Computed values

C7H5P (Pc) / r²SCAN+rVV10 / enthalpy of formation 0.23 eV atom⁻¹
W2VSe4Te2 (P3m1) / rev-vdW-DF2 / net magnetic moment μ 0.11 μ_B/atom
Ca3RuFe2O9 (P4/mmm) / HSE06 / theoretical energy band gap 0.00 eV
Sn2GeS3 (C2/c) / SevenNet-0 (machine-learned potential) / lowest ω_opt(Γ) (< 0 if imaginary) -110.3 cm-1
Ag2CuS2 (P21/c) / r²SCAN / theoretical energy band gap 0.00 eV
MnB4 (Pnnm) / PBEsol / DOS near EF (about ±0.2 eV) 0.191 states/eV per atom / spin polarisation of the electronic states near the Fermi level -14.49 % / highest spin moment of any atom 0.536 μ_B
Cu2CdSnS3Se (Cm), Cm order with 50% unlike pairs / HSE06 / theoretical energy band gap 0.00 eV
Ca2Li5Al2 (P4/mmm) / PBEsol+SOC (remark: doubtful) / DOS near EF (about ±0.2 eV) 0.519 states/eV per atom
FeNiCo16 (C2/m) / EAM (force field) / lowest ω_opt(Γ) (< 0 if imaginary) 123.2 cm-1
Al2TiO5 (Pnnm), at 10 GPa / HSE06 / theoretical energy band gap 5.65 eV
CrAl (Fd-3m), +1.5% biaxial strain in the (110) plane / rMS-RPBEl / net magnetic moment μ 0.00 μ_B/atom
VNb2WSe8 (Pmm2) / HSE06+D3(BJ) (remark: doubtful) / net magnetic moment μ 0.22 μ_B/atom